Formula & System & Functional & Remark & Fermi level at the +1/0 charge-state crossover, relative to the monolayer WS$_{2}$ VBM [eV] \\
\hline
sulfur on the oxygen site near the a-HfO$_{2}$/1L-WS$_{2}$ interface & within a-HfO$_{2}$, 1.3 Å beyond interface 1, first shell of 3 Hf & TASK & one site in one model; a metastable level in HSE06; the same calculation in HSE06 missed its lab check & 0.11 \\